KTlO2 (R-3m): theory against experiment

Lattice constant a
- lab: 3.43 Å (α-NaFeO2 type)
- lab: 3.427 Å (CsCl2I type)
- calculated, PBEsol: 3.445 Å
- calculated, PBE: 3.506 Å
- calculated, HSE06: 3.434 Å
- calculated, r2SCAN: 3.449 Å

Lattice constant c
- lab: 18.3 Å (α-NaFeO2 type)
- calculated, r2SCAN: 18.3 Å
- calculated, PBE: 18.54 Å
- calculated, PBEsol: 18.15 Å
- calculated, HSE06: 18.35 Å